We ran HSE06 on rhombohedral HfNiF6 (space group R-3, No. 148) (remark: relaxed again into space group Fm-3m, with a volume 14% larger than its try's, with a line 85% as strong at 676 cm⁻¹) and found that its HSE06 Raman shift of the most intense line is 253 cm^-1.
When monoclinic BiLaCaSrO6 (space group Pc, No. 7) is calculated with HSE06, the total magnetic moment per atom is 0.00 μB/atom.
When orthorhombic NbTiB (space group Cmcm, No. 63) is calculated with PBEsol, the logarithmic average phonon frequency ω_log is 21.6 meV, the clean-limit London penetration depth is 46 nm, the superconducting coherence length in the clean limit is 80 nm, the superconducting gap variation over the Fermi surface is 49 % and the λep⟨(ħω)²⟩ is 496 meV².
We ran r2SCAN on the AlB2-type ZrB2(10-11) surface (space group P6/mmm, No. 191) and found that its surface energy is 2.94 J m-2.
When ordered inverse spinel TiMg2O4 is calculated with r²SCANh, the volume per atom is 10.6 Å^3/atom.
We ran r2SCAN on garnet-type Ga2Cd3Ge3O12 and found that its formation energy per atom is -1.79 eV per atom.
We ran r2SCAN on Mn2Pt5Zn (space group P4/mmm) and found that its volume per atom is 14.8 Å^3/atom.
Experimentally, GaCuTe2 (I-42d) has a band gap of 1.18 eV (chalcopyrite). When chalcopyrite GaCuTe2 is calculated with DD-RSH-CAM with spin-orbit coupling, the theoretical VBM–CBM gap is 1.40 eV.